Q: What does r2SCAN give for Ag2Cr2SnS6 (C2, monoclinic)?
A: The hole mass (harmonic mean over directions) is 1.346 m_e, the largest spin moment on one atom is 3.019 μB and the energy relative to the C2/m order with 67% unlike pairs is -0.501 meV/atom.

Task: estimate the PBEsol result for ordered Sn1.25Si0.75Pb (P3m1, trigonal).
Answer: volume 32.4 Å³ per atom